{"formula": "cubic Ti3Sb", "case": "neutral antimony vacancy, titanium-rich, 32 atoms/cell", "xc": "DFT-PBEsol", "E_f [eV]": 3.05}
{"formula": "Ga6SbBi5", "sg": "Pmm2", "xc": "DFT (r2SCAN)", "unit cell dimension a [angstrom]": 4.467, "lattice constant b [angstrom]": 13.45, "unit-cell edge length c [angstrom]": 6.288}